First-principles data

Within SOGGA, CoPtNi2Al2(110) (P4mm) (film thickness 8.0 Å) (remark: doubtful: it includes the strain energy of another functional's geometry) is found to have a γ_surf of 2.11 J/m2.

Nb2Fe(100) (I4/mcm) (film thickness 9.0 Å) was studied in HSE, where its average DOS within approximately ±0.2 eV of the Fermi level equals 0.629 states/eV per atom, its spin polarization near the Fermi level equals 4.09 % and its maximum spin magnetic moment on a single atom equals 2.710 μ_B.

Within HLE17, an isolated sheet of Mg3Sn5O8 (Cmm2) (number of layers: 1) (remark: doubtful) is found to have a conduction band minimum below the vacuum level of 2.89 eV.

The (110) surface of Ta2VFe (Fm-3m) (10.8 Å film) was studied in HISS, where its theoretical band gap equals 0.00 eV.

ordered In0.8Ga0.2N (Imm2) was studied in r²SCAN+SOC, where its ΔEf equals -0.17 eV per atom.

Within HSE, Te substituting for Sb in BaMg2Sb2 (C2/c) (1 in 16) (remark: doubtful: it includes the strain energy of another functional's geometry) is found to have an energy of substitution of 0.16 eV.

Hf3IrAl3Si2 (P-62m) was studied in optB88-vdW (remark: doubtful: it includes the strain energy of another functional's geometry), where its ΔEf equals -0.68 eV per atom.

MgScAlO4 (Imma) was studied in TM, where its theoretical largest eigenvalue gap in the neighborhood of the Fermi level equals 3.801 eV and its theoretical energy of the lowest unoccupied state relative to the highest occupied state equals 3.801 eV.